r2SCAN+rVV10 gives tetragonal Bi1 Ca2 O1 Sb1 Sr2 (space group I4mm) a formation energy per atom of -1.86 eV/atom. r2SCAN+rVV10 gives tetragonal Cs1 Mn1 P1 (space group P4/nmm) a formation energy per atom of -0.69 eV/atom. r2SCAN+SOC gives holes in Y3ScO6 (space group Cmc21) a Seebeck coefficient at 300 K and a carrier concentration of 1e+18 cm⁻³ of 680 μV K⁻¹, a Seebeck coefficient at 300 K and a carrier concentration of 1e+19 cm⁻³ of 482 μV K⁻¹, a Seebeck coefficient at 300 K and a carrier concentration of 1e+20 cm⁻³ of 283 μV K⁻¹ and a Seebeck coefficient at 300 K and a carrier concentration of 1e+21 cm⁻³ of 85 μV K⁻¹. r²SCAN gives rhombohedral Li16 N8 Nb2 O1 (space group R-3) a frequency of the most intense IR-active phonon of 691 cm^-1, an integrated molar absorption coefficient of the strongest IR band of 4431 km/mol, a total IR intensity of 17916 km/mol and a largest ωLO among the polar modes of 815 cm^-1. PBEsol+SOC gives cubic Ga12 Pt1 Y4 (space group Im-3m) a relative increase in electrical resistivity with temperature at 300 K of 0.36 % per K, a resistivity ρ at T = 77 K of 4.9 uOhm cm, a 8 nm wire resistivity at 300 K along the best of three axes of 64 uOhm cm, a current-weighted electron mean free path at 300 K of 12 nm, a transport relaxation time τtr (Drude model, 300 K) of 16 fs and a κel at 300 K from the Wiedemann–Franz relation of 26 W m-1 K-1. HSE06+SOC predicts that tetragonal Ba2 Bi2 Ca2 Se1 (space group I4/mmm) has a Seebeck coefficient at zero doping and T = 300 K of 55 μV K⁻¹, a Seebeck coefficient at zero doping and T = 600 K of 30 μV K⁻¹ and a Seebeck coefficient at zero doping and T = 900 K of 23 μV K⁻¹. r2SCAN+U and HSE06 gives rhombohedral Ba4 Ca1 Mn2 Mo1 O12 (space group R3m) a high-frequency dielectric constant of 4.19, an ε0 − ε∞ of 18.0, a real part of the refractive index of 2.05, an optical birefringence of 0.148, a normal-incidence reflectance below the band gap of 0.118 and an electronic polarisability of 35.4 Å³ per formula unit. r²SCAN predicts that tetragonal Mg1 P2 Sn1 (space group I-42d) (at 300 K) has a frequency at which the normalised accumulated lattice thermal conductivity reaches 50% of 44 cm^-1 and a frequency at which the normalised accumulated lattice thermal conductivity reaches 90% of 103 cm^-1. r2SCAN+rVV10 predicts that trigonal Au3 Rb1 Se2 (space group P-3m1) has an rms displacement of Rb along c at 298 K of 0.224 Å, a r.m.s. amplitude of thermal vibration of Rb transverse to the c-axis at T = 298 K of 0.181 Å, an rms displacement of Au along c at 298 K of 0.165 Å, a r.m.s. amplitude of thermal vibration of Au transverse to the c-axis at T = 298 K of 0.171 Å, an rms displacement of Se along c at 298 K of 0.147 Å and a r.m.s. amplitude of thermal vibration of Se transverse to the c-axis at T = 298 K of 0.166 Å. r²SCAN predicts that trigonal As2 Ca1 Mg2 (space group P-3m1) has a constant-volume specific heat (Cv, 298 K) of 0.484 J/(g K). r²SCAN predicts that cubic F7 Li4 Tl1 (space group F-43m) (at 300 K) has a force from third-order IFCs as % of that from second-order IFCs at classical thermal displacements of 29, a % of heat-carrying phonon scattering from 4ph processes of 15 and a coherences' conductivity κC as a percentage of total lattice thermal conductivity of 9. r2SCAN+rVV10 predicts that monoclinic Mn2 S6 V1 (space group C2/m) (at 300 K) has a median vg (heat carriers, highest-κ direction) of 3.2 km s⁻¹ and a median τph (heat carriers, highest-κ direction) of 29 ps.